DFT results

r²SCAN gives an In atom (bonded to 5 O; 3.92 Å from the defect) at interstitial H (charge -1; as H on metal; nearest metals Zn at 1.6 Å, Zn at 1.7 Å, In at 3.2 Å, In at 3.2 Å and Ga at 3.3 Å) in amorphous InGaZnO4 (a-InGaZnO4) (remark: not checked against measurements; a learned potential made the glass; usually not the lowest form at this charge; without the cell's charged background, about 0.2 eV higher per unit of positive charge; with the core hole its sign may differ) an In 1s XPS binding energy shift (initial-state approximation) referenced to the mean of all In sites in the defect-free film of 0.32 eV and an initial-state contribution to the In 1s binding energy shift, referenced to the same atom with no defect present of -0.08 eV.